formula & symmetry & case & method & remark & result \\
\hline
GaAl$_{4}$As$_{2}$Sb$_{3}$ & I$\bar{4}$m2 & -1.5% biaxial strain in the (001) plane, other dimensions held & PBEsol & doubtful & CBM effective mass 0.18 mₑ \\
PtNi$_{8}$ & I4/mmm & spins ferromagnetic & N12 & - & atomic volume 11 Å3/atom \\